DFT results

PBEsol + Landauer transport predicts that the Σ11 (110) twist grain boundary in fcc Al (remark: the same calculation in r2SCAN missed its lab check) has an ASR (area-specific resistance) of 0.401 fΩ m², a R̄ of 36.8 % and a conductance per area from the Landauer formula of 0.9172 ×10¹⁵ S/m².

r2SCAN + Landauer transport gives the rocksalt-TiC(001)/fcc-Ir(111) interface (bottom-to-top order, 11:16 surface-cell match, maximum strain 1%, 4° twist between close-packed rows of successive crystals) (remark: this method missed its lab check on sharp joins of pure metals; an idealized interface) an ASR (area-specific resistance) of 3.40 fΩ m², a mean electron reflection coefficient for incidence from the bottom TiC layer of 38.1 %, a mean electron reflection probability for incidence from the upper Ir of 90.0 % and a conductance per area from the Landauer formula of 0.1882 ×10¹⁵ S/m².

LAK + Landauer transport predicts that the face-centred cubic Rh(111) contact with a 4-atomic-layer rocksalt-structure TaN(001) interlayer (films in order from the bottom, supercell of 15/10/15 surface cells, strained ≤ 2.2% to match, close-packed rows of each film at 4° then 4° to those of the film below, lower and upper leads as twin variants) (remark: the same calculation in r2SCAN missed its lab check on sharp joins of pure metals; an idealized interface) has an ASR (area-specific resistance) of 5.53 fΩ m², a R̄ of 92.5 % and a conductance per area from the Landauer formula of 0.1674 ×10¹⁵ S/m².

PBEsol with spin–orbit coupling + Landauer transport predicts that the Σ3 (77-8)/(-1-14)[1-10] asymmetric tilt grain boundary in bcc W (remark: the same calculation in r2SCAN missed its lab check) has an ASR (area-specific resistance) of 1.29 fΩ m², a ⟨R⟩ for electrons impinging from the (77-8) grain of 50.1 %, a ⟨R⟩ for electrons impinging from the (-1-14) grain of 51.4 % and a conductance per area from the Landauer formula of 0.3943 ×10¹⁵ S/m².

PBEsol + Landauer transport gives the twin boundary on (012) in C54 TiSi2 (a shortest, c longest) (remark: the same calculation in r2SCAN missed its lab check on pure metals' clean boundaries) an ASR (area-specific resistance) of 2.51 fΩ m², a R̄ of 59.4 % and a conductance per area from the Landauer formula of 0.2368 ×10¹⁵ S/m².

r2SCAN + Landauer transport gives the CsCl-type RhAl(110) / C11b WSi2(110) junction (bottom-to-top order, 11:8 surface-cell match, maximum strain 2.1%, 13° twist between close-packed rows of successive crystals) (remark: this method missed its lab check on sharp joins of pure metals; an idealized interface; sensitive to the cell, as the crystal has few channels) an ASR (area-specific resistance) of 15.3 fΩ m², a mean electron reflection coefficient for incidence from the bottom RhAl layer of 88.3 %, a mean electron reflection probability for incidence from the upper WSi2 of 61.9 % and a conductance per area from the Landauer formula of 0.04895 ×10¹⁵ S/m².

PBEsol + Landauer transport gives the hcp Ru(0001)–bcc Mo(110) contact (bottom-to-top order, 15:14 surface-cell match, maximum strain 1.4%, 11° twist between close-packed rows of successive crystals) (remark: the same calculation in r2SCAN missed its lab check; an idealized interface) an ASR (area-specific resistance) of 0.791 fΩ m², a mean electron reflectance for upward incidence from the lower Ru of 59.8 %, a mean electron reflection probability for incidence from the upper Mo of 45.5 % and a conductance per area from the Landauer formula of 0.6656 ×10¹⁵ S/m².

PBEsol + Landauer transport gives the hcp Ru(0001) / D019 Al3Y(0001) junction (bottom-to-top order, 16:3 surface-cell match, maximum strain 0.4%, 30° twist between close-packed rows of successive crystals) (remark: the same calculation in r2SCAN missed its lab check on sharp joins of pure metals; an idealized interface) an ASR (area-specific resistance) of 1.69 fΩ m², a mean electron reflectance for upward incidence from the lower Ru of 78.9 %, a mean electron reflection probability for incidence from the upper Al3Y of 38.8 % and a conductance per area from the Landauer formula of 0.3480 ×10¹⁵ S/m².

LAK + Landauer transport gives the fcc Rh(111)/Rh(111) interface with 7.1 × 10¹⁴ O atoms/cm² between the two sides (from bottom to top, no twist between close-packed directions, aligned leads) (remark: the same calculation in r2SCAN missed its lab check on sharp joins of pure metals; an idealized interface; a lower structure may exist) an ASR (area-specific resistance) of 0.332 fΩ m², a R̄ of 42.4 % and a conductance per area from the Landauer formula of 1.277 ×10¹⁵ S/m².

PBEsol + Landauer transport gives the symmetrical Σ = 9 [1-10] (221) tilt boundary in f.c.c. Ir (remark: the same calculation in r2SCAN missed its lab check) an ASR (area-specific resistance) of 0.612 fΩ m², a R̄ of 54.7 % and a conductance per area from the Landauer formula of 0.8943 ×10¹⁵ S/m².

PBEsol + Landauer transport predicts that an asymmetric tilt grain boundary in fcc Cu with tilt axis [110], θ = 70.5° and GB planes (0 0 1)/(-2 2 1) (remark: the same calculation in r2SCAN missed its lab check; a lower structure may exist) has an ASR (area-specific resistance) of 0.122 fΩ m², a ⟨R⟩ for electrons impinging from the (0 0 1) grain of 11.2 %, a ⟨R⟩ for electrons impinging from the (-2 2 1) grain of 13.0 % and a conductance per area from the Landauer formula of 0.9886 ×10¹⁵ S/m².

r2SCAN + Landauer transport predicts that the asymmetric 45.0° grain boundary (4 -4 1)/(-1 -14 10) (Σ99) in bcc Mo (remark: this method missed its lab check) has an ASR (area-specific resistance) of 0.936 fΩ m², a ⟨R⟩ for electrons impinging from the (4 -4 1) grain of 52.3 %, a ⟨R⟩ for electrons impinging from the (-1 -14 10) grain of 52.8 % and a conductance per area from the Landauer formula of 0.5613 ×10¹⁵ S/m².

PBEsol + Landauer transport gives the CsCl-type RuAl(110) / about 10 Å of melt-quenched Ti2ON / CsCl-type RuAl(110) junction (energetically most favorable of 3 small supercell samples, bottom-to-top layer order, in-plane alignment with close-packed rows parallel) (remark: the same calculation in r2SCAN missed its lab check on sharp joins of pure metals; a learned potential made the glass; the film is partly ordered) an ASR (area-specific resistance) of 6.55 fΩ m², a R̄ of 89.9 % and a conductance per area from the Landauer formula of 0.1374 ×10¹⁵ S/m².

LAK + Landauer transport gives the C54 TiSi2(001) / about 10 Å of melt-quenched TaN / C54 TiSi2(001) junction (the lowest in energy of 3 small samples, listed from the bottom up, close-packed rows parallel, with a the shortest axis and c the longest) (remark: the same calculation in r2SCAN missed its lab check on sharp joins of pure metals; a learned potential made the glass) an ASR (area-specific resistance) of 6.41 fΩ m², a R̄ of 77.6 % and a conductance per area from the Landauer formula of 0.1211 ×10¹⁵ S/m².

LAK + Landauer transport predicts that the fcc Ir(111) / C2/m CuAl(010) junction (listed from the bottom up, matched at 21:2 surface cells, strained by up to 1.6%, each crystal's close-packed rows turned from the last one's by 3°) (remark: the same calculation in r2SCAN missed its lab check on sharp joins of pure metals; an idealized interface) has an ASR (area-specific resistance) of 1.43 fΩ m², a mean electron reflectance for upward incidence from the lower Ir of 78.5 %, a mean electron reflection probability for incidence from the upper CuAl of 36.2 % and a conductance per area from the Landauer formula of 0.4008 ×10¹⁵ S/m².

LAK + Landauer transport gives the asymmetric 43.2° grain boundary (5 -8 4)/(-10 -2 1) (Σ35) in CsCl-type RhAl (remark: the same calculation in r2SCAN missed its lab check on pure metals' clean boundaries) an ASR (area-specific resistance) of 3.51 fΩ m², a ⟨R⟩ for electrons impinging from the (5 -8 4) grain of 58.2 %, a ⟨R⟩ for electrons impinging from the (-10 -2 1) grain of 61.6 % and a conductance per area from the Landauer formula of 0.1709 ×10¹⁵ S/m².